Within SevenNet-0 (machine-learned potential), a neutral vacancy on the silicon sublattice (next to 3 Ge and 1 Si) in rhombohedral ordered Ge$_{0.25}$Si$_{0.75}$ (R3m) (silicon-rich, 28 atoms/cell) is found to have a defect formation enthalpy ΔH$_{f}$ of 1.5 eV.

A neutral Zr vacancy in ZrRuO4 (Cmmm) (24-atom cell, from the pure elements) was studied in PBE, where its defect formation enthalpy ΔH$_{f}$ equals 9.8 eV.